Formula & Symmetry & System & Theory & Result \\
\hline
orthorhombic Cu2GeO4 & Fddd, orthorhombic & - & r2SCAN+D3(BJ)-ATM & theoretical smallest direct gap 1.618 eV \\
AlNTi2 MAX phase & - & biaxial ε_∥ = +1%, (0001) plane & CHGNet 0.3.0 (machine-learned potential) & lowest zone-center optical phonon frequency (negative if imaginary) 38.85 cm⁻¹ \\
monoclinic indium gallium antimonide InGa2Sb3 & C2/m, monoclinic & - & DFT-PBEsol & Debye temperature derived from elastic moduli 219.1 K \\
monoclinic Co-Ni-Al compound Co2NiAl3 & C2/m, monoclinic & biaxial ε_∥ = -1.5%, (001) plane & BEEF-vdW & mean density of states in a window of roughly ±0.2 eV centred on E_F 0.448 states/eV per atom; energy difference ΔE with respect to the unstrained lattice 4.357 meV per atom; average in-plane stress (tensile positive) -3.799 GPa \\